{"formula": "calcium manganese platinum germanide Ca2MnPt3Ge4", "sg": "P-4m2, no. 115", "xc": "DFT (r2SCAN)", "volume [Å³ per atom]": 18.8}
{"formula": "intermetallic ScZrNi4Al2", "sg": "P-6m2, no. 187", "xc": "DFT (r2SCAN)", "E_f [eV atom⁻¹]": -0.61}
{"formula": "La8AsSe4S3", "sg": "R-3m", "xc": "r²SCAN+rVV10", "volume-specific absorption cross-section σ_abs/V of a small sphere in H₂O (400–700 nm) [μm²/μm³]": 25, "volume-specific absorption cross-section σ_abs/V of a small sphere in H₂O (700–1350 nm) [μm²/μm³]": 23}
{"formula": "sodium vanadium fluoride Na5V3F14", "sg": "Cccm, no. 66", "xc": "hybrid DFT (HSE06)", "calculated VBM–CBM gap [eV]": 3.60}
{"formula": "Ru2Br3Cl3", "sg": "Pm", "xc": "hybrid DFT (HSE06)", "calculated VBM–CBM gap [eV]": 0.00}
{"formula": "zirconium tin carbide Zr5Sn3C", "sg": "P63/mcm, no. 193", "xc": "DFT (r2SCAN)", "density of states at the Fermi level with spin-orbit coupling [per eV per atom]": 0.64}
{"formula": "yttrium copper tin germanide Y2Cu4SnGe3", "sg": "P-4m2, no. 115", "xc": "DFT (r2SCAN)", "E_f [eV atom⁻¹]": -0.47}
{"formula": "lanthanum iron gallium boride LaFe2Ga2B", "sg": "P4/mmm, no. 123", "xc": "DFT (r2SCAN)", "slope of ln(magnetic moment) vs. ln(volume)": 1.24, "bulk modulus [GPa]": 105}